Computed values

compound & symmetry & case & functional & remark & E$_{form}$ [eV/atom] & experiment \\
\hline
AuPt$_2$Fe & P4/mmm & - & MACE-MPA-0 (machine-learned potential) & not the ground state & 0.0 & - \\
InScO$_3$ & Cm & - & DFT-PBEsol & - & -2.5 & - \\
CoCuAl2 & P4/mmm & - & SevenNet-0 (machine-learned potential) & doubtful: it relaxed to a cell whose proportions differ from the given one's by over 8% & -0.4 & - \\
K2Na3I5 & I4/mmm & - & PET-MAD-S 1.6 (machine-learned potential) & - & -1.7 & - \\
VGaPb$_2$O$_6$ & Pmm2 & - & DFT-PBEsol & - & -1.8 & - \\
Hf4TiCN4 & R3m & - & DFT-PBE & doubtful: it includes the strain energy of another functional's geometry & -1.6 & - \\
Mo$_3$Te & Fm$\bar{3}$m & - & DFT-r2SCAN & doubtful: it includes the strain energy of another functional's geometry & 0.5 & - \\
Y4FeGa6Ge6 & Im-3m & - & DFT-PBE & - & -0.5 & - \\
Mo$_2$W$_2$Se$_3$Te$_5$ & Pm & - & PBE+D3(BJ) & - & -0.3 & - \\
ZrTiN$_2$ & P$\bar{6}$m2 & - & DFT (LDA) & - & -2.3 & - \\
CrTa$_2$C$_2$ & R$\bar{3}$m & - & PET-OMat-S (machine-learned potential) & - & -0.3 & - \\
PbSi$_4$C$_5$ & P3m1 & - & PET-OMat-S (machine-learned potential) & - & 0.3 & - \\
ZrSiO$_4$ & F$\bar{4}$3m & - & SevenNet-l3i5+D3(BJ) (machine-learned potential) & - & -2.9 & ZrSiO4 (zircon, I41/amd): formation enthalpy -2033.4 kJ/mol \\
Rh$_2$TiLi & Fm$\bar{3}$m & - & DFT-PBE & doubtful: it includes the strain energy of another functional's geometry & -0.6 & - \\
Y3Hf3CoHg2 & Amm2 & - & PET-OMat-S (machine-learned potential) & - & -0.2 & - \\
Zr$_2$AlAgO$_6$ & P4/mmm & - & DFT-PBE & - & -2.0 & - \\
Al$_5$Co & P2/m & - & DFT-PBE & - & -0.1 & - \\
ReCrS$_4$ & P2/m & - & PET-OMat-S (machine-learned potential) & - & -0.4 & - \\
Sn$_5$Ge$_3$Si$_4$ & P3m1 & - & DFT-PBEsol & - & 0.1 & - \\
RuZrSi$_4$ & Amm2 & - & DFT-PBEsol & - & -0.5 & - \\
VW$_3$S$_7$Se & P3m1 & - & DFT-r2SCAN & doubtful: it includes the strain energy of another functional's geometry & -0.9 & - \\
rhombohedral BiBaO$_3$ & - & - & DFT-PBEsol & - & -1.9 & - \\
NbTa$_2$CN$_2$ & P$\bar{6}$m2 & - & DFT-PBEsol & - & -1.0 & - \\
NiFeScSi$_3$ & I4/mmm & - & DFT-PBE & - & -0.5 & - \\
NiIrRu & P3m1 & - & PET-OMat-S (machine-learned potential) & - & 0.1 & - \\
GeTi2O6 & C222 & - & MACE-MPA-0+D3(BJ) (machine-learned potential) & - & -2.7 & - \\
Cd$_3$Se$_2$Te & P3m1 & ordered P3m1 structure with 33% unlike-atom pairs & PET-OMat-S (machine-learned potential) & - & -0.6 & - \\
Ag$_2$GeO$_3$ & Cmc2$_1$ & - & DFT-PBE & - & -0.8 & - \\
Li4Zn4AsP3 & P-43m & - & DFT-PBEsol & doubtful: it includes the strain energy of another functional's geometry & -0.5 & - \\
Ga4N3Sb & P3m1 & - & DFT (LDA) & - & -0.5 & - \\
Ni2In-type SnMg$_2$ & - & - & revTPSS & - & -0.2 & SnMg2 (Fm-3m): formation enthalpy -19.25 kcal/mol, or -0.2783 eV/atom (298 K) \\
YLaLi$_6$P$_4$ & P2/m & - & DFT-PBE & - & -1.0 & - \\